NaZn₂GaO₄ (No. 121) | PBEsol | V/N: 12.3 A^3/atom
Ba₂TeH₂ (No. 139), (101) surface plane, 12.4 Å thick film | vdW-DF3-opt2 | conduction band minimum below the vacuum level: 1.39 eV
Y₈CN₃ (No. 166) | TM | density of states within about 0.4 eV of the Fermi energy: 0.749 states/eV per atom
CaNi₄Sn₂ (No. 140), (101) surface plane, 5.4 Å thick film | HSE06 | calculated band gap Eg: 0.00 eV